DFT results

methylated amorphous SiO2 as a model for SiOCH, with 2.8 Si–CH3 nm⁻² and 1.4 OH nm⁻², reaction O-H* + Ru(EtCp)2 → O-Ru(EtCp)* + EtCpH (Ru(EtCp)2 = bis(ethylcyclopentadienyl)ruthenium) at a full inhibitor layer of acetic acid (bound by AcOH + OH* → C2H3O2* + H2O; 0.7 per nm²), supercell area 1.45 nm², p_gas = 10 Pa | transition-state theory on ωB97M-V//r2SCAN+rVV10 (remark: not checked against measurements; one patch of a glass that a learned potential made; the slab may have a lower form; with estimated vibrations) | Arrhenius activation energy for reaction from the adsorbed state (250 °C): 2.62 eV | log10 of the rate constant from the adsorbed state in s⁻¹ at 250 °C: -12.0 | common logarithm of the rate coefficient for the reverse process (per second) at 250 °C: 7.1 | activation energy from the local Arrhenius slope for gaseous product desorption at 250 °C: 1.24 eV | common logarithm of k_des in s⁻¹ for the volatile product at 250 °C: 7.3 | log10 of the reaction probability per surface collision at 250 °C: -24.0
amorphous Si3N4 with 4.3×10¹⁴ cm⁻² NH2 and 4.3×10¹⁴ cm⁻² NH, reaction CHO2* + H2 → HCOOH + H* at a full inhibitor layer of HCOOH (bound by HCOOH + NH2* → CHO2* + NH3; 4.3 per nm²), supercell area 1.16 nm², p_gas = 10 Pa | transition-state theory on rev-vdW-DF2//r2SCAN+rVV10 (remark: r2SCAN+rVV10 missed its lab check on layers' densities and losses; its edge-sharing tetrahedra may be unusually reactive; one patch of a glass that a learned potential made; the slab has a lower form) | Arrhenius activation energy for reaction from the adsorbed state (250 °C): 1.93 eV | log10 of the rate constant from the adsorbed state in s⁻¹ at 250 °C: -8.1 | common logarithm of the rate coefficient for the reverse process (per second) at 250 °C: 3.5 | log10 of the reaction probability per surface collision at 250 °C: -21.1
amorphous Al2O3 with 7.2 OH per nm², reaction [C5H7O2]* + HfCl4 → Cl* + [C5H7O2]HfCl3* at a full inhibitor layer of acetylacetone (enol) (bound by Hacac + OH* → C5H7O2* + H2O; 3.6 per nm²), 1.11 nm² cell, gas at 10 Pa | transition-state theory on HSE06-D3(BJ)//r2SCAN+rVV10 (remark: not checked against measurements; an unconfirmed saddle; one patch of a glass that a learned potential made; the slab has a lower form; with estimated vibrations) | Arrhenius activation energy for reaction from the adsorbed state (250 °C): 1.42 eV | log10 of the rate constant from the adsorbed state in s⁻¹ at 250 °C: -0.6 | log10 of the reaction probability per surface collision at 250 °C: -2.2